Compound  Space group  Functional  Calculated smallest valence-to-conduction band separation at the same k-point [eV]  Calculated E_g^SOC [eV]
Ag2GeSeS2  Cmc21  HSE06  1.45  1.44